DFT results

orthorhombic MgTe₂O₅ (space group Pbcn) by r²SCAN → B/G ratio 1.64, vl 4.81 km/s, transverse acoustic velocity 2.79 km/s, average speed of sound 3.10 km/s, Debye temperature 377 K, κL,min 0.97 W m-1 K-1
triclinic ZnAg₂SrF₈ (space group P1̄) by r²SCAN → B/G ratio 2.29, vl 3.98 km/s, transverse acoustic velocity 2.09 km/s, average speed of sound 2.34 km/s, Debye temperature 288 K, κL,min 0.78 W m-1 K-1
trigonal RhPt₂Te₆ (space group P3̄1m) by r2SCAN+rVV10 (remark: metallic, and in good metals electrons carry most of the heat) → B/G ratio 1.62, vl 3.40 km/s, transverse acoustic velocity 1.98 km/s, average speed of sound 2.19 km/s, Debye temperature 224 K, κL,min 0.48 W m-1 K-1
YPt7Sb2 (space group I4/mmm) by r²SCAN (remark: metallic, and in good metals electrons carry most of the heat) → B/G ratio 2.95, vl 4.09 km/s, transverse acoustic velocity 1.98 km/s, average speed of sound 2.22 km/s, Debye temperature 250 K, κL,min 0.64 W m-1 K-1